First-principles data

Formula & Case & Functional & Remark & C_Q(¹⁷O) [MHz] \\
\hline
amorphous InGaZnO$_4$ generated with a cooling rate of 270 K/ps & O atom (bonded to 3 In and 1 Zn at 2.03 to 2.30 Å), undefected host, quenched structure no. 3 & LAK on r2SCAN geometries & such values missed their lab check; a learned potential made the glass & -1.37 \\